Calculated properties

formula, symmetry, theory, remark, formation energy from the elements [eV/atom]
tetragonal MnCuTe2, "P4/mmm, tetragonal", DFT-PBE, doubtful: it includes the strain energy of another functional's geometry, 0.01